Compound	Space group	Theory	Result
Bi₂VZr₃Ti₃	P6̄2m	HSE12	near-Fermi-level density of states (DOS, window half-width ≈ 0.2 eV) 0.380 states/eV per atom
TlGeBiI6	P312	r²SCAN	harmonic average of the effective mass of holes over crystal directions 0.496 m_0